Computed values

r2SCAN+SOC gives NbTi5C6 (P-3m1) (+1.5% uniaxial strain along [0001]) a cell volume per atom of 10 Å³/atom.

PET-MAD-S 1.6 (machine-learned potential) gives In₄Al₂PN₅ (P3m1, trigonal) (remark: without LO-TO splitting) an ω_max(Γ) of 783 cm⁻¹.

PBEsol predicts that EuPtAgGe₂ (I-4m2, tetragonal) (remark: not the ground state) has a B0 of 98 GPa.

r2SCAN predicts that SrFeF₆ (R-3, rhombohedral) has a formation energy per atom of -3.0 eV atom⁻¹.

LAK predicts that MgAl₂GeN₄ (I-42m, tetragonal) has a calculated bandgap of 4.4 eV.

PBEsol gives CdZn₂O₃ (P6₃mc, hexagonal) (remark: doubtful: differences from other cells or methods may come from unequal k-meshes, smearings or other settings) a lattice thermal conductivity at 300 K, averaged over x, y and z of 10.80 W/mK, a κL perpendicular to c at 300 K of 12.65 W/mK, a κL along the c axis at 300 K of 7.114 W/mK and a direction-averaged lattice contribution to the thermal conductivity at 300 K with every element isotopically pure of 11.40 W/mK.

PBEsol predicts that Ca₂MgSbAs (Cmc2₁, orthorhombic) has a B0 of 43 GPa.

r2SCAN predicts that magnetite (Fe₃O₄) (Fd-3m, cubic) (at 5 GPa) has a lowest Γ-point phonon frequency excluding acoustic modes (imaginary reported as negative) of 134.7 cm⁻¹.

LDA predicts that Ti2Co2NiAl (P2/m) has a density of states within about 0.4 eV of the Fermi energy of 0.899 states/eV per atom.

PBEsol predicts that GeSi₄C₄Sn (I-4, tetragonal) has a B0 of 163 GPa.

LDA gives Y3Al4Ge2 (P-62m) a formation energy per atom of -0.7 eV atom⁻¹.

r2SCAN gives PbGe₂Te₃ (Cm, monoclinic) (+2% (001) biaxial strain) a strain-induced change in total energy of 3.467 meV/atom and a mean in-plane stress σ∥ (positive = tensile) of 0.865 GPa.

r2SCAN gives Zr6PdIn (Pm-3) an electrical resistivity at 300 K of 81 μΩ·cm.

optPBE-vdW gives GeO (Imm2, orthorhombic) (at 4 GPa) a calculated lowest direct band-gap energy E_dir of 2.003 eV.

LDA gives CrAl3 (I4/mmm) (remark: not the ground state) a density of states within about 0.2 eV of the Fermi energy of 0.612 states/eV per atom, an avg. Fermi velocity vF of 1.891 10⁵ m/s, a spin polarization around the Fermi energy of 61.82 % and a largest local spin magnetic moment μ_spin of 1.110 Bohr magnetons.

mBEEF gives ScGaAl₂N₄ (Pm, monoclinic) (at 16 GPa) a cell volume per atom of 11 Å³/atom.

PBEsol predicts that VPbO2 (R-3m) (+3% uniaxial strain along [1-100], other dimensions held) has a mean NN distance of 2.149 Å, a shortest O–X distance (X in the first shell) of 2.031 Å and a longest O–X distance (X = first-shell neighbor) of 2.054 Å.

PET-OMat-S (machine-learned potential) gives TaRu₂ (Cmmm, orthorhombic) a B0 of 252 GPa.

PBEsol+DMFT gives NaMoAl₂F₆ (Fm-3m, cubic) a largest lasting magnetic moment of any d shell in the paramagnetic regime of 2.847 Bohr magnetons and a largest instantaneous d-shell moment m_inst of 2.947 Bohr magnetons.

PET-MAD-S 1.6 (machine-learned potential) gives Ta₃NbPd₈ (C2/m, monoclinic) a G_Hill of 73.15 GPa, an isotropic Young's modulus in the Voigt–Reuss–Hill (VRH) scheme of 194.9 GPa, a Γ-point frequency of the computational cell's topmost phonon branch of 231.4 cm⁻¹, an energy of mixing ΔE_mix (reference states: TaPd₂ and NbPd₂, both in space group Immm) of -0.195 meV/atom, a VRH Poisson's ratio of 0.332 and an aggregate compressional wave velocity VP of 4.687 km s⁻¹.

PET-OMat-S (machine-learned potential) predicts that TiIr₂Cu (I4/mmm, tetragonal) has a stiffness matrix element C44 of 120.4 GPa, a VRH Poisson's ratio of 0.346, an aggregate compressional wave velocity VP of 4.703 km s⁻¹, a polycrystalline transverse sound velocity of 2.279 km s⁻¹ and a ΘD (elastic) of 315.6 K.

HSE06 gives ScAgCuMg (F-43m, cubic) a B0 of 76 GPa.

rVV10 predicts that H2InCl5 (P1) has a lowest Γ-point phonon frequency excluding acoustic modes (imaginary reported as negative) of 50.89 cm⁻¹.

PBEsol gives hexagonal Ni₃N (-1.2% (10-10) biaxial strain) a cell volume per atom of 9 Å³/atom.